{"compound": "BiLa6Te5", "space_group": "C2/m", "method": "r2SCAN+rVV10", "elastic constant (C44) [GPa]": 50.4, "elastic constant (C55) [GPa]": 49.8, "elastic constant (C66) [GPa]": 31.1, "elastic constant (C15) [GPa]": -26.6, "elastic constant (C25) [GPa]": 26.9, "elastic constant (C35) [GPa]": -0.1}
{"compound": "BiO6PoSr2", "space_group": "P21/c", "method": "r²SCAN", "states at the Fermi level per eV per atom of its element (Sr 4d)": 0.012, "states at the Fermi level per eV per atom of its element (Bi 6s)": 0.23, "states at the Fermi level per eV per atom of its element (Bi 6p)": 0.040, "states at the Fermi level per eV per atom of its element (Po 6p)": 0.058, "states at the Fermi level per eV per atom of its element (O 2p)": 0.16}
{"compound": "ScPO4·2H2O", "space_group": "P21/c", "method": "r²SCAN", "formation energy [eV/atom]": -2.10, "experiment": "formation enthalpy -2421 kJ/mol for ScPO4(H2O)2 (298 K)"}
{"compound": "CuPd4Se8", "space_group": "R-3m", "method": "r²SCAN", "plasma frequency [eV]": 3.02, "rms Fermi velocity [×10⁵ m/s]": 5.11, "resistivity times mean free path [×10⁻¹⁶ Ω m²]": 29.8, "lowest plasma frequency [eV]": 2.69, "highest plasma frequency [eV]": 3.18, "resistivity times mean free path along best axis [×10⁻¹⁶ Ω m²]": 27.2}
{"compound": "MgO6PdY2", "space_group": "P21/c", "method": "HSE06", "calculated band gap [eV]": 3.48}
{"compound": "Au3GeSc4", "space_group": "R-3m", "method": "r²SCAN", "interband ε2 (0.5 eV)": 91, "interband ε2 (0.75 eV)": 31, "interband ε2 (1 eV)": 19, "interband ε2 (1.25 eV)": 13, "interband ε2 (1.5 eV)": 11, "interband ε2 (2 eV)": 9.6}
{"compound": "CoFe4PtSi2", "space_group": "P-4m2", "method": "r²SCAN", "site moments (Co) [μB]": 1.40, "site moments (Pt) [μB]": 0.22, "site moments (Si) [μB]": -0.05}
{"compound": "Hf3Lu4O12", "space_group": "P-1", "method": "r²SCAN", "bulk over shear modulus": 2.10, "longitudinal sound speed [km/s]": 5.49, "transverse sound speed [km/s]": 2.96, "mean sound speed [km/s]": 3.31, "Debye temperature [K]": 423, "minimum lattice thermal conductivity [W/(m K)]": 1.2}
{"compound": "MoO8P2", "space_group": "P-3m1", "method": "HSE06", "calculated band gap [eV]": 2.23}
{"compound": "SrCaAgGa", "space_group": "Amm2", "method": "r²SCAN", "absorption of a small sphere in water (400 to 700 nm) [μm²/μm³]": 37, "absorption of a small sphere in water (700 to 1350 nm) [μm²/μm³]": 6.8}
{"compound": "Br4CeCl2K2", "space_group": "C2/m", "method": "r2SCAN+rVV10", "field gradient Vzz (Br) [×10²¹ V/m²]": 5.09, "field gradient's asymmetry (Br)": 0.65, "quadrupole coupling size (Br) [MHz]": 38.0, "highest NQR line (Br) [MHz]": 20.3, "field gradient Vzz (Cl) [×10²¹ V/m²]": 2.11, "field gradient's asymmetry (Cl)": 0.49}
{"compound": "La2PdRh3Sn2", "space_group": "P3m1", "method": "r²SCAN", "states at the Fermi level per eV per atom of its element (La 5d)": 0.53, "states at the Fermi level per eV per atom of its element (La 4f)": 0.057, "states at the Fermi level per eV per atom of its element (Rh 4d)": 0.39, "states at the Fermi level per eV per atom of its element (Pd 4d)": 0.16, "states at the Fermi level per eV per atom of its element (Sn 5s)": 0.026, "states at the Fermi level per eV per atom of its element (Sn 5p)": 0.48}